DFT results

## [Zn(NH₃)₂(H₂O)₄]²⁺(aq), octahedral, singlet
B3LYP-D4/C-PCM with 12 explicit outer waters results
mean bond length from Zn to ammonia: 2.123 Å
mean bond length from Zn to water: 2.200 Å
number of hydrogen bonds donated to the outer waters: 9
number of hydrogen bonds accepted from the outer waters: 4

## aqueous [Zn(NH3)2(OH)(H2O)2]⁺, trigonal bipyramidal, singlet
B3LYP-D4/C-PCM with 12 explicit outer waters results
mean bond length from Zn to ammonia: 2.069 Å
mean bond length from Zn to hydroxide: 1.977 Å
mean bond length from Zn to water: 2.245 Å
number of hydrogen bonds donated to the outer waters: 7
number of hydrogen bonds accepted from the outer waters: 2